DFT results

* ordered PtS₀.₂Se₁.₈ in P3m1, neutral Se vacancy (VSe) (site 1 of 9), 45-atom cell, from the pure elements: r²SCAN (remark: doubtful: it includes the strain energy of another functional's geometry) E_form 1.7 eV
* Ru3Ni in P-6m2, (11-20) surface, 5.3 Å film: r²SCAN (remark: doubtful) avg. NN distance r_NN 2.485 angstrom, slab thickness between the outermost nuclei 3.866 angstrom, smallest interatomic separation 2.411 angstrom
* Ag₃GeS₄ in Pmn2₁: PET-MAD-S 1.6 (machine-learned potential) incompressibility 47 GPa
* Ga₃As₂Sb in Cmc2₁, (110) facet, 4.0 Å film: r²SCAN surface energy 0.5 J m-2